hexagonal tricesium antimonide (P6₃/mmc, hexagonal) / r²SCAN+rVV10 / electron effective mass 0.23 electron masses